Calculated properties

## wurtzite AlN (P63mc), S on N's site next to a vacancy of N, charge +1, spin 1/2, about C1 symmetry, nucleus: Al with 2 N at 1.87 to 1.88 Å and 1 S at 2.27 Å, with the most spin
hybrid DFT (HSE06) results
²⁷Al CQ: 10.1 MHz
EFG asymmetry parameter η: 0.36
atomic spin population (Voronoi partitioning): 0.206 electrons
net s-electron spin within the atom's projector augmented-wave sphere: 0.031 electrons
l = 1 component of the spin population in the atom's PAW sphere: 0.045 electrons
d-orbital spin population in the atom's PAW sphere: 0.015 electrons